## a-Al2O3 (7.2 OH/nm²), reaction [C6H6N]* + GaMe3 → Me* + [C6H6N]GaMe2 (GaMe3 = trimethylgallium) at a full inhibitor layer of aniline (bound by aniline + OH* → C6H6N* + H2O; 4.5 per nm²), surface cell area 1.11 nm², p = 10 Pa
transition-state theory on rev-vdW-DF2//r²SCAN+rVV10 results
remark: not checked against measurements; from a constrained structure, not a true saddle; one patch of a glass that a learned potential made; the slab has a lower form; with estimated vibrations
log10 k_fwd (k_fwd in s⁻¹, adsorbed reactant) at 250 °C: -14.9

## pair of neutral V and Cr atoms in vacuum, lowest electronic state found, head-on collision, vs. center-of-mass energy
scalar-relativistic CCSD(T) results
remark: not checked against measurements; less sure, as one determinant describes the pair poorly
closest-approach distance at 1 eV: 1.425 angstrom
closest-approach distance at 3 eV: 1.343 angstrom
closest-approach distance at 10 eV: 1.227 angstrom

## Y-Ru compound Y5Ru2 (C2/c, #15), r²SCAN geometry, b < c < a setting
r²SCAN with spin–orbit coupling results
average Fermi velocity: 2.17 ×10⁵ m/s

## gas-phase dissociation Rh(acac) → Rh + acac, acac: acetylacetonato
PBE0-D3(BJ)//ωB97X-D3(BJ) results
remark: not checked against measurements; a ground state's spin is unsure; an atom's spin-orbit lowering may be too small
0 K bond dissociation energy: 3.22 eV

## splitting of a free AsH2(NCO) molecule into neutral AsH(NCO) and H fragments
B2GP-PLYP-D3(BJ)//ωB97X-D3(BJ) results
remark: not checked against measurements
0 K bond dissociation energy: 2.84 eV

## pair of neutral B and Ti atoms in vacuum, lowest electronic state found, head-on collision, vs. center-of-mass energy
scalar-relativistic MP2 results
remark: not checked against measurements
closest-approach distance at 3000 eV: 0.1825 angstrom

## Co native oxide surface model: wurtzite CoO(0001), 5.7 OH/nm², all bridging, reaction MoCl5 → MoCl4* + Cl* at a full inhibitor layer of aniline (bound by aniline + OH* → C6H6N* + H2O; 3.6 per nm²), surface cell area 1.40 nm², p = 10 Pa
transition-state theory on rev-vdW-DF2//r²SCAN+rVV10 results
remark: not checked against measurements; from a constrained structure, not a true saddle; its electronic state is in doubt; the adsorbed precursor is ionized, so this holds only at about one per cell; the rate leaves out the wait in a deeper state, so may be far too fast; the top may be a constrained point on the way into the layer; this method nearly closes the oxide's gap; with estimated vibrations
Arrhenius activation energy at 400 °C, relative to the adsorbed state: 0.59 eV
log10 k_fwd (k_fwd in s⁻¹, adsorbed reactant) at 400 °C: 8.0
log10 of the forward rate per site in s⁻¹ at 400 °C, ignoring the reverse reaction: 4.1

## gas-phase DEA reaction TaFCl + e⁻ → TaF⁻ + Cl
PBE0-D3(BJ)//ωB97X-D3(BJ) results
remark: not checked against measurements; a ground state's spin is unsure
thermochemical threshold Eth(0 K): 4.47 eV

## gaseous Pt(PF3)4, name: tetrakis(trifluorophosphine)platinum
PBE0-D3(BJ)//ωB97X-D3(BJ) results
remark: not checked against measurements
VIE: 9.64 eV
ionization energy (adiabatic): 8.49 eV
adiabatic electron affinity (AEA): 0.75 eV
vertical detachment energy (VDE) of the anion: 3.31 eV

## tetragonal (P42/nmc) HfO2 with Be on 3.12% of the cation sites and compensating vacancies on 1.56% of the O sites, stress-free, one quasi-random Hf31BeO63 cell
HSE results
remark: not checked against measurements; the tetragonal cell is distorted, and is tetragonal only on average; the cell is held, and may deform if free
direction-averaged optical permittivity: 4.36

## wurtzite AlN (P63mc), Bi on Al's site, charge +2, no free-carrier scattering, averaged over directions
HSE06 (partly with r²SCAN force constants) + T-matrix and Boltzmann transport results
remark: the same calculation in r2SCAN missed its lab check on dopants that give free carriers; the defect's scattering is probably a little low; from a small supercell, whose images affect the defect strongly
lattice heat conductivity for 1 × 10¹⁷ defects per cubic centimetre at 300 K: 336 W/(m·K)
phononic thermal conductivity at 300 K with 1 × 10¹⁸ defects per cubic centimeter: 311 W/(m·K)
κL at 300 K with 1 × 10¹⁹ defects/cm³: 237 W/(m·K)
κL at 300 K with 1 × 10²⁰ defects/cm³: 105 W/(m·K)
lattice part of the thermal conductivity at 300 K with 1 × 10²¹ defects per cm³: 25.3 W/(m·K)

## gaseous InEt3, name: triethylindium
ωB97X-D3(BJ) results
Hirshfeld partial charge on indium: 0.57 e
q_Hirshfeld per Et ligand: -0.19 e

## CoSi2 (cobalt silicide) (Fm-3m, #225), suspended (100)-oriented film, 0.71 nm in thickness,, 5 atomic layers, Si-terminated on both sides, ordered O adlayer of 7.1 atoms/nm² on the top surface
r²SCAN results
remark: not checked against measurements
oxygen adsorption energy ΔE_ads per adatom (referenced to ½ O2, negative if favorable, without zero-point correction): -3.29 eV

## Rh (Fm-3m, #225), Re solute–vacancy exchange jump into a neighboring Rh site, d = 2.69 Å, Δ(x, y, z) = (0, 0.5, 0.5) in fractional coordinates
PBEsol + a wind-force scattering model results
remark: the same calculation in r2SCAN missed its lab check; not relaxed in its magnetic state; its sign is often wrong in transition metals
wind effective valence times resistivity, K, with the current parallel to the atomic jump (negative sign for a wind force along the electron flow): 130 μΩ cm

## wurtzite GaN with Sc on 50% of the cation sites, (0001) film at -2% biaxial strain, one quasi-random Ga24Sc24N48 cell
r²SCAN results
remark: not checked against measurements
static relative permittivity εr normal to c at constant strain: 10.84
static dielectric constant along c at fixed strain: 13.43

## amorphous mixed oxide of indium, gallium and zinc in the atomic proportions 5:1:3, O atom (bonded to 2 In and 1 Ga; to 2 In, 1 Ga and 1 Zn without the defect; 1.57 Å from the defect) at interstitial H (charge +1; as a hydroxyl; nearest metals Zn at 2.2 Å, Ga at 2.5 Å, In at 2.7 Å, In at 2.7 Å and In at 2.7 Å)
r²SCAN results
remark: such values missed their lab check; a learned potential made the glass; the structure isn't a minimum in HSE06
¹⁷O C_Q: 3.64 MHz
EFG asymmetry parameter η: 0.27

## fully strained Al0.25Ga0.75N epilayer on GaN(0001), Ga atom (bonded to 1 H at 1.83 Å and 4 N at 1.99 to 2.02 Å; bonded to the added H; 1.6 Å into the Al0.25Ga0.75N from the interface at the Ga face (0001) of GaN) at interstitial H (charge -1; 2.3 Å into the Al0.25Ga0.75N from the interface at the Ga face (0001) of GaN) in a stack
PBEsol ΔSCF on HSE06 geometries results
remark: atoms' shifts narrowly missed their lab check; one small model of the interface; the alloy is an ordered stand-in
Ga 2p core-level shift relative to the same atom in the defect-free structure: -0.70 eV
ΔEB^initial(Ga 2p) vs. the same atom without the defect: -0.70 eV
final-state (screening) contribution to the Ga 2p binding energy shift relative to the same atom in the defect-free structure: 0.00 eV

## the second transition state in the aqueous oxidation of the Ge-Si bond of Ge(OSiH3)(SiH3)2-SiH3 (a cluster model of SiGe under its native oxide) by HO2⁻, 3 further explicit waters, etchant at 1 mol/L, multistep oxidation; at this point: Si-O forms and Ge-O breaks
B3LYP-D4/C-PCM results
germanium–silicon separation along the bond to the leaving group: 2.378 angstrom
imaginary frequency magnitude: 58 1/cm

## diamond cubic Si (Fd-3m, #227), Zn_{Si}-Ga_{Si} pair, charge 0, spin 1/2, about Cs symmetry, nucleus: Si with 4 Si at 2.35 to 2.36 Å, 3.8 Å from the atom with the most spin, mean of 2 alike
r²SCAN on HSE06 geometries results
remark: probably depends on the cell's size; the isotropic part lacks core polarization
A_iso(²⁹Si): -8.50 MHz
A_dip(²⁹Si) (A∥ = A_iso + 2A_dip): -3.45 MHz

## the reactant complex of the gas-phase reaction MoO2Br2 + Si(OCH3)(OSiH3)3 → MoO(OSi(OSiH3)3)(CH3O)Br2, singlet; second reactant: a molecular model of a methoxy group; surface modeled: silica
ωB97X-D3(BJ) results
S − S(separated reactants) at 298 K and 1 bar: -211.1 J/(mol K)
net Hirshfeld charge on the first reactant moiety: -0.01 e

## a single F adatom on Pd(111)
transition-state theory on RPBE with PBEsol's prefactor results
remark: the same calculation in r2SCAN+rVV10 missed its lab check on barriers; the slab's magnetism may be an artefact
jump rate per path along the easiest diffusion direction at 25 °C: 5.5e+10 s⁻¹
jump rate per path along the easiest diffusion direction at 100 °C: 1.5e+11 s⁻¹

## transition state in the aqueous cleavage of the Hf-O bond of Hf(OH)2F-OHf(OH)3 (a cluster model of HfO2) by acid hydrolysis with H3O⁺, 3 further explicit waters, etchant at 1 mol/L, hydrolysis; at this point: Hf-O breaks
ωB97M-V/SMD//B3LYP-D4 results
Wiberg bond index of the Hf–O bond to the leaving group: 0.07
IAO net charge q(Hf) of the central atom: 1.87 e
IAO charge q(O) of the leaving atom: -0.81 e

## tricarbonyl(2,3-dimethylbutadiene)ruthenium adsorbed on bare β-Mo2N(001), non-dissociative adsorption, θ = 0.69 nm⁻²
r²SCAN+rVV10 results
remark: partly dissociated, with a bond stretched by over 18%; the surface is metastable, as it has a lower form
net charge of the adsorbed species by Bader partitioning: -2.56 e
work function change upon adsorption: 0.23 eV

## amorphous mixed oxide of indium, gallium and zinc in the atomic proportions 1:2:1, In atom (neighbours O at 2.09, 2.10, 2.13 and 2.22 Å; H at 2.23 Å; nearest metal Ga at 2.76 Å; 1.84 Å from the defect) at an O vacancy holding one H (charge 0; as H on metal; the missing O was bonded to 1 In, 2 Ga and 1 Zn; nearest metals Ga at 1.7 Å, In at 1.8 Å, Ga at 2.1 Å, Zn at 2.6 Å and Zn at 3.6 Å)
r²SCAN results
remark: not checked against measurements; a learned potential made the glass; this method's Ga and In couplings were 30 to 70% too small in two measured radicals; the isotropic part lacks core polarization; this form is never the stable one in HSE06
isotropic hyperfine parameter a for In-115: 1367 MHz
¹¹⁵In hyperfine interaction along the principal axis of weakest coupling: 1300 MHz
¹¹⁵In A-tensor principal value (middle by absolute value): 1304 MHz
principal ¹¹⁵In hyperfine coupling constant of greatest magnitude: 1496 MHz